rutile SnO2 (P42/mnm), Ga on Sn's site next to Sb on Sn's site, charge +1, spin 1/2, about Cs symmetry, nucleus: O with 1 Ga at 2.16 Å and 2 Sn at 2.18 to 2.21 Å, with the most spin / DD-PBE0 on HSE06 geometries / isotropic hyperfine parameter a for ¹⁷O: -52.5 MHz / ¹⁷O anisotropic HFCC A_aniso (A∥ = A_iso + 2A_aniso): -131 MHz / CQ(¹⁷O): -13.3 MHz / spin-up minus spin-down electron count in the atom's Voronoi cell: 0.899 electrons
F-covered Ta(110) (7.3 F atoms per nm² on the terrace), etch step *TaF3 + *F → TaF4(g) (the Ta is an adatom, and takes F from the terrace), 1.23 nm^2 surface supercell / r²SCAN+rVV10 / transition-state Bader charge of the reacting F atom: -0.78 e